First-principles data

Formula	Space group	Case	Method	Remark	Ionization energy [eV]
PdKCsH4(100) slab	I-4m2	thickness t = 15.2 Å	HISS+SOC	-	5.64
ordered Hf0.75Ti0.25S2	R-3m	atomically thin sheet, 2L	HSEsol+SOC	-	6.74
BiAuBaSe3(010) slab	P21/m	thickness t = 4.2 Å	GGA-PBEsol	doubtful: the cells may differ in a second way, such as a distortion that only some of them made, so their differences needn't come from the stated change	4.76
HfMg2O4(100) slab	C2/m	thickness t = 5.3 Å	GGA-PBEsol	-	6.11